We ran r2SCAN+rVV10 on Si-doped m-HfO$_2$ (P21/c), 6.25 cat% Si (clamped to the polar phase's (111) plane at -2% biaxial strain, in its own lowest orientation, one quasi-random Hf30Si2O64 cell) (remark: the monoclinic phase is strongly distorted) and found that its average effective coordination number of Si is 4.9, its average bond distance of Si to its bonded neighbors is 1.741 Å, its average effective coordination number of Hf is 6.3, its average bond distance of Hf to its bonded neighbors is 2.104 Å, its average effective coordination number of O is 3.0 and its average bond distance of O to its bonded neighbors is 2.064 Å.